IM2 (aqueous Si–Ge cleavage by HF2⁻, SiH(GeH3)2-GeH3 cluster model of SiGe), 3 further explicit waters, etchant at 1 mol/L, associative path; at this point: with the bond broken and a new group on the center / B3LYP-D4/C-PCM / r(Si–Ge_leaving): 4.207 Å / internuclear separation R(Si–F) of the new bond: 1.660 Å / new bond–leaving group bond angle: 86 degrees
third transition state in the aqueous oxidation of the Si-Ge bond of SiH2(OH)-Ge(SiH3)3 (a cluster model of SiGe) by H2O2, 3 further explicit waters, etchant at 1 mol/L, multistep oxidation; at this point: Ge-O forms, Si-Ge breaks, O-O breaks and 2 H transfers / B3LYP-D4/C-PCM / r(Si–Ge_leaving): 2.554 Å / imaginary frequency magnitude: 436 1/cm
the fourth transition state in the aqueous cleavage of the Si-Ge bond of Si(GeH3)F2-GeH3 (a cluster model of SiGe) by HF2⁻, 3 further explicit waters, etchant at 1 mol/L, associative path; at this point: H transfer / B3LYP-D4/C-PCM / r(Si–Ge_leaving): 5.369 Å / imaginary frequency magnitude: 323 1/cm
the first transition state in the aqueous cleavage of the Si-Ge bond of SiH(GeH3)F-GeH3 (a cluster model of SiGe) by HF, 3 further explicit waters, etchant at 1 mol/L, associative path; at this point: Si-F forms and H transfer / B3LYP-D4/C-PCM / r(Si–Ge_leaving): 2.392 Å / imaginary frequency magnitude: 155 1/cm / forming Si–F bond distance: 2.351 Å / angle of the bond being formed to the leaving-group bond: 84 degrees
second saddle point along the reaction coordinate for Si–Ge cleavage by NH2O⁻ in water (SiGe modeled as a SiH2(GeH3)-GeH3 cluster), 3 further explicit waters, etchant at 1 mol/L, associative path; at this point: Si-Ge breaks / B3LYP-D4/C-PCM / r(Si–Ge_leaving): 2.818 Å / imaginary frequency magnitude: 125 1/cm
second intermediate in the aqueous oxidation of the Si-Ge bond of SiH(GeH3)(OH)-GeH3 (a cluster model of SiGe) by H2O2, 3 further explicit waters, etchant at 1 mol/L, multistep oxidation; at this point: adduct / B3LYP-D4/C-PCM / r(Si–Ge_leaving): 2.394 Å
the third transition state in the aqueous cleavage of the Si-Ge bond of Si(GeH3)F2-GeH3 (a cluster model of SiGe) by OH⁻, 3 further explicit waters, etchant at 1 mol/L, associative path; at this point: H transfer / B3LYP-D4/C-PCM / r(Si–Ge_leaving): 4.279 Å / imaginary frequency magnitude: 844 1/cm
TS1 for Si–Ge bond cleavage in SiH(GeH3)2-GeH3 (SiGe cluster model) by aqueous OH⁻, 3 further explicit waters, etchant at 1 mol/L, associative path; at this point: Si-O forms / B3LYP-D4/C-PCM / r(Si–Ge_leaving): 2.389 Å / imaginary frequency magnitude: 119 1/cm / forming Si–O bond distance: 2.263 Å / angle of the bond being formed to the leaving-group bond: 84 degrees